{"formula": "RhCuSn4", "sg": "I4/mcm", "xc": "DFT-r2SCAN", "volume [Å³ per atom]": 20.4}